{"compound": "Σ5 (001) twist grain boundary in bcc Nb", "method": "r²SCAN", "minimum Nb-Nb distance [Å]": 2.55}